Computed values

Calculations on Mn₂AgTl₃Br₉ (P3̄m1, trigonal) with r²SCAN+U+rVV10 yield a cell volume per atom of 29.3 Å³/atom.
With DFT (r2SCAN), we obtain for CuLa (Pm3̄m, cubic) a cell volume per atom of 24.3 Å³/atom.
Calculations on PuZn₂Tl₂Te₄ (C2/m, monoclinic) with r²SCAN+rVV10 yield a cell volume per atom of 31.0 Å³/atom.
With DFT (r2SCAN), we obtain for HfSrSi₂O₇ (C2, monoclinic) a cell volume per atom of 12.8 Å³/atom.